## TiIn$_{3}$Se$_{3}$S$_{2}$ in P-3
r2SCAN+rVV10 results
enthalpy of formation: -0.93 eV atom⁻¹

## pyrochlore lutetium titanate in Fd-3m, ion: Cu, by: interstitial, directions: 1
a learned potential (on structures that it relaxed and DFT didn't) results
copper interstitial migration energy along the most favorable pathway (machine-learning potential): 0.93 eV

## CuScSi in Pnma
DFT-r2SCAN results
bulk modulus: 121 GPa

## Ti$_{2}$ScCuS$_{6}$ in I4$_{1}$/amd
PET-MAD corrected by r2SCAN, by classical dynamics results
remark: an upper limit
log Cu tracer diffusivity (or upper bound) in the defect-free crystal at 600 K: -7.96 log₁₀ of cm²/s

## TaY$_{3}$O$_{7}$ (011) surface in Cmcm
DFT-r2SCAN results
surface energy per unit area: 1.05 J/m2

## Pd$_{2}$Y$_{3}$ in R-3
DFT-r2SCAN results
theoretical density: 6.49 g/cm3
cohesive energy per atom: 4.84 eV atom⁻¹
electronic DOS g(E$_{F}$): 1.035 per eV per atom

## Pd5Sb in C2/m
DFT-r2SCAN results
net spin moment: 0.00 μB per atom

## Y3PdSn3 in C2/m
DFT-r2SCAN results
cell volume per atom: 25.3 Å³ per atom